First-principles data

Calculations on an O atom (neighbours Zn at 1.98 Å (which has 4 O), Zn at 2.00 Å (5 O), Zn at 2.08 Å (4 O), In at 2.18 Å (5 O); 2.71 Å from the defect) at an O vacancy (charge +2; the missing O was bonded to 2 In and 1 Zn; nearest metals Zn at 2.3 Å, In at 2.3 Å, In at 2.8 Å, In at 3.1 Å and In at 3.2 Å) in a-InGaZnO (In:Ga:Zn = 2:1:3) with LAK on r2SCAN geometries (remark: such values missed their lab check; a learned potential made the glass) yield a ¹⁷O NMR quadrupolar coupling parameter C_Q of 1.86 MHz and an asymmetry ηQ of the quadrupole coupling tensor of 0.56. With HSE06 on r2SCAN geometries, we obtain for an O atom (neighbours Ga at 1.85 Å (which has 4 O), Ga at 1.88 Å (4 O), Ga at 1.89 Å (5 O); 3.83 Å from the defect) at an O vacancy (charge +2; the missing O was bonded to 1 In and 2 Ga; nearest metals Ga at 2.1 Å, In at 2.1 Å, Ga at 2.6 Å, Ga at 3.0 Å and In at 3.5 Å) in a-InGaZnO (In:Ga:Zn = 1:4:1) (remark: such values missed their lab check; a learned potential made the glass) a ¹⁷O NMR quadrupolar coupling parameter C_Q of 6.38 MHz and an asymmetry ηQ of the quadrupole coupling tensor of 0.08. With r2SCAN meta-GGA, we obtain for an O atom (bonded to 1 In, 1 Ga and 1 Zn; 1.68 Å from the defect) at interstitial H (charge +1; as a hydroxyl; nearest metals Zn at 2.4 Å, Ga at 2.4 Å, In at 2.4 Å, In at 2.5 Å and Zn at 2.6 Å) in a-InGaZnO (In:Ga:Zn = 5:1:3) (remark: such values missed their lab check; a learned potential made the glass) a ¹⁷O NMR quadrupolar coupling parameter C_Q of 3.18 MHz and an asymmetry ηQ of the quadrupole coupling tensor of 0.59. Calculations on an O atom (bonded to 4 In; 3.52 Å from the defect) at interstitial H (charge -1; as H on metal; nearest metals Zn at 1.8 Å, In at 1.9 Å, In at 2.9 Å, In at 3.3 Å and In at 3.4 Å) in amorphous In-Ga-Zn oxide (In:Ga:Zn = 10:1:1) with HSE06 on r2SCAN geometries (remark: such values missed their lab check; a learned potential made the glass; the structure isn't a minimum in HSE06; usually not the lowest form at this charge) yield a ¹⁷O NMR quadrupolar coupling parameter C_Q of -2.76 MHz.